DFT results

RPBE run on a single V adatom on W(100) (remark: the same calculation in r2SCAN+rVV10 missed its lab check on metal adatoms) finished: energy of adsorption from the free atom (negative for stable adsorption) = -5.009 eV
r2SCAN+rVV10 run on adsorbed Ag monomer on Pt(111) stretched biaxially by 3% (remark: this method missed its lab check on metal adatoms; the slab's magnetism may be an artefact) finished: energy of adsorption from the free atom (negative for stable adsorption) = -3.132 eV
RPBE run on P_1 on Ag(111) (remark: not checked against measurements) finished: energy of adsorption from the free atom (negative for stable adsorption) = -2.433 eV
r2SCAN+rVV10 run on a single Mg adatom on Ta(100) (remark: this method missed its lab check on metal adatoms) finished: energy of adsorption from the free atom (negative for stable adsorption) = -1.886 eV
r2SCAN+rVV10 run on a single Re adatom on Rh(110) (remark: this method missed its lab check on metal adatoms; the adatom is metastable, as it's lower once it enters or rearranges the surface; the slab's magnetism may be an artefact) finished: energy of adsorption from the free atom (negative for stable adsorption) = -6.316 eV
GGA-PBEsol run on a single Na adatom on Mo(110) (remark: the same calculation in r2SCAN+rVV10 missed its lab check on metal adatoms) finished: energy of adsorption from the free atom (negative for stable adsorption) = -2.176 eV
rev-vdW-DF2 run on isolated P adatom on clean β-Mo2N(001) (remark: not checked against measurements) finished: energy of adsorption from the free atom (negative for stable adsorption) = -5.794 eV
GGA-PBEsol run on a single Co adatom on two layers of pseudomorphic Pt on Ir(111) (remark: the same calculation in r2SCAN+rVV10 missed its lab check on metal adatoms; the added element's arrangement is assumed) finished: energy of adsorption from the free atom (negative for stable adsorption) = -4.219 eV
r2SCAN+rVV10 run on Al_1 on Zn(0001) (remark: this method missed its lab check on metal adatoms) finished: energy of adsorption from the free atom (negative for stable adsorption) = -2.149 eV
r2SCAN+rVV10 run on Na_1 on Pd(100) (remark: this method missed its lab check on metal adatoms; the slab's magnetism may be an artefact) finished: energy of adsorption from the free atom (negative for stable adsorption) = -2.731 eV
rev-vdW-DF2 run on Sn/1T-HfS2 monolayer (single adatom) (remark: the same calculation in r2SCAN+rVV10 missed its lab check on metal adatoms) finished: energy of adsorption from the free atom (negative for stable adsorption) = -2.325 eV
r2SCAN+rVV10 run on a single Y adatom on Ni(100) (remark: this method missed its lab check on metal adatoms) finished: energy of adsorption from the free atom (negative for stable adsorption) = -5.960 eV